Calculated properties

r2SCAN+SOC run on Nb3WSi2C6 (P3m1, trigonal), Al_Si (site 1 of 2), 1 in 6 finished: N(E) within ~0.4 eV of EF = 0.388 states/eV per atom